Simulation summary

Q: What does DFT (r2SCAN) give for an In atom (neighbours O at 2.05, 2.09, 2.12, 2.18 and 2.19 Å; nearest metal In at 3.08 Å; 2.38 Å from the defect) at an O vacancy (charge +2; the missing O was bonded to 2 In, 1 Ga and 1 Zn; nearest metals In at 2.4 Å, In at 2.5 Å, Zn at 2.5 Å, Ga at 2.9 Å and Ga at 3.4 Å) in amorphous InGaZnO₄ quenched at 3 K/ps (remark: not checked against measurements; a learned potential made the glass; without the cell's charged background, about 0.2 eV higher per unit of positive charge; with the core hole its sign may differ)?
A: The initial-state ΔBE(In 1s) vs. the In mean in the defect-free film is 0.44 eV and the initial-state contribution to the In 1s binding energy shift, referenced to the same atom with no defect present is 0.71 eV.

Q: What does r2SCAN+rVV10//rev-vdW-DF2 give for the reaction Ti(cyclo[CCHCHCHCH])(N(CH3)2)3* → Ti(N(CH3)2)3* + cyclo[CCHCHCHCH]* on Si-terminated TiSi(210) (axes b < c < a) (remark: the same calculation in rev-vdW-DF2 missed its lab check)?
A: The activation energy from the adsorbed reactant is 0.99 eV.